{"formula": "barium orthogermanate (Ba2GeO4)", "sg": "I4/mmm", "xc": "PET-MAD-S 1.6 (machine-learned potential)", "volume per atom [Å³/atom]": 15}
{"formula": "Al5AgS8", "sg": "F-43m", "xc": "DFT-PBEsol", "volume per atom [Å³/atom]": 18}
{"formula": "La2PtCu", "sg": "Amm2", "case": "-3.6% (100) biaxial strain", "xc": "DFT-r2SCAN", "volume per atom [Å³/atom]": 25}
{"formula": "AgInSnTe3Se", "sg": "P1", "xc": "DFT-HSE06", "volume per atom [Å³/atom]": 34}
{"formula": "Ca2SnSe2S", "sg": "Imm2", "case": "+2.25% biaxial strain in the (001) plane", "xc": "MACE-MPA-0 (machine-learned potential)", "volume per atom [Å³/atom]": 27}
{"formula": "Ti4PAsBiSb", "sg": "P2/m", "case": "-3% (001) biaxial strain", "xc": "DFT-PBEsol", "volume per atom [Å³/atom]": 18}
{"formula": "Cs3K2AgSb2", "sg": "R-3m", "case": "-4.5% (0001) biaxial strain", "xc": "DFT (LDA)", "volume per atom [Å³/atom]": 35}
{"formula": "ordered KNa0.5Li0.5S0.5Se0.5", "sg": "Pmm2", "case": "+1% (100) biaxial strain", "xc": "WC", "volume per atom [Å³/atom]": 25}
{"formula": "dititanium carbide (Ti2C)", "sg": "P-3m1", "xc": "PET-OMAD-S (machine-learned potential)", "volume per atom [Å³/atom]": 13}
{"formula": "Tl3BiS4", "sg": "I4/mmm", "xc": "DFT-HSE06", "volume per atom [Å³/atom]": 25}
{"formula": "MgCd3Hg2Se2Te4", "sg": "P1", "xc": "DFT-r2SCAN", "volume per atom [Å³/atom]": 33}
{"formula": "half-Heusler TiPtGe", "case": "ε_[001] = +2%, uniaxial", "xc": "DFT (LDA)", "volume per atom [Å³/atom]": 17}
{"formula": "ordered Ba0.5Sr0.5Al2", "sg": "F-43m", "xc": "DFT-PBEsol", "volume per atom [Å³/atom]": 24}
{"formula": "YNiZnSi2", "sg": "I-4m2", "xc": "DFT-PBEsol", "volume per atom [Å³/atom]": 15}
{"formula": "ordered CdSe0.5Te0.5", "sg": "P-4m2", "case": "ε_[001] = -0.75%, uniaxial", "xc": "CHGNet 0.3.0 (machine-learned potential)", "volume per atom [Å³/atom]": 33}
{"formula": "FeMn3Al2", "sg": "P4/mmm", "xc": "HSEsol", "volume per atom [Å³/atom]": 14}